Simulation summary

[DFT-r2SCAN] Mg2ZnO3 (space group Immm): highest zone-center phonon frequency of the computed cell = 567.4 cm-1
[SCAN] MgRuO4 (space group #30), (001) in-plane biaxial strain of -0.8%: DOS near E_F (about ±0.4 eV) = 0.636 states/eV per atom